SrNiUS4 in P2_1/m / r2SCAN / nearest neighbours (Ni–S): 2.16 Å / nearest neighbours (U–S): 2.67 Å / nearest neighbours (Sr–S): 2.95 Å
K4SiSe4 in P4_2/nmc / r2SCAN+rVV10 shifted to the HSE06 gap / onset of direct absorption at 1 per μm: 3.75 eV / computed onset above band gap: 0.50 eV / onset of direct absorption at 10 per μm: 4.22 eV / direct absorption at 589 nm: 0.00 per μm / efficiency of an ideal solar cell 0.5 μm thick by direct absorption: 0.7 %
Ba2CaSe3 in Fddd / r2SCAN with spin–orbit coupling / valence spin splitting: 0.00 meV / valence spin splitting coefficient α: 0.00 eV Å / conduction spin splitting: 0.00 meV / conduction spin splitting coefficient α: 0.00 eV Å
PdIn2 in Fddd / r2SCAN / permittivity at 633 nm (ε1): -11 / permittivity at 633 nm (ε2): 19
TiO in Pm / r2SCAN+U / magnetic moment: 0.00 μB per atom
SrRu2Al9 in P6/mmm / r2SCAN / volume: 18.9 Å³ per atom
C7H6N6O2 in P-1 / r2SCAN+rVV10 / electron mass (at 12° from [01−1]): 7.6 m_e / electron mass (at 14° from [111]): 11 m_e / electron mass (at 16° from the normal to the bc plane): 38 m_e
Pt4InP in P4/mmm / r2SCAN / volume: 17.4 Å³ per atom
HfZrMnRh in P4mm / r2SCAN / field gradient Vzz (Rh): -5.74 ×10²¹ V/m² / field gradient's asymmetry (Rh): 0.00
Sc4Mg2Hf in Cmmm / r2SCAN / log moment slope with log volume: 1.05 / hydrostatic bulk modulus: 50.6 GPa
LiCl2 in P-1 / r2SCAN+rVV10 / electron mass (at 5° from [11−1]): 0.71 m_e / electron mass (at 5° from [1−10]): 9.2 m_e / electron mass (at 33° from [111]): 18 m_e
La2Pt3InAl4 in P-4m2 / r2SCAN / volume: 20.4 Å³ per atom
K5NpS6 in C2/m / HSE06 / computed least direct gap: 1.83 eV / computed band gap with spin-orbit coupling: 1.46 eV / computed least direct gap with spin-orbit coupling: 1.53 eV
Rb6PuI8 in R-3 / r2SCAN+U / formation energy: -1.66 eV per atom
Sr2OsN4 in P2_1/m / r2SCAN / nearest neighbours (Os–N): 1.78 Å / nearest neighbours (Sr–N): 2.55 Å
AcMg2Pt in Cmcm / r2SCAN / volume: 24.9 Å³ per atom